Simulation summary

| compound | space group | functional | result | measured |
|---|---|---|---|---|
| ZnV2O4 | I41/a | r²SCAN+U | largest atomic moment 1.50 μB; magnetisation 0.00 T; lead of parallel spins over the best other order -27 meV per magnetic atom | ZnV2O4 (spinel): ordered moment 0.6 μB (for V, approximate, below Néel temperature) |
| ZnNiAs$_{2}$O$_{7}$ | P2$_{1}$/c | r²SCAN+U | formation energy -1.47 eV per atom | - |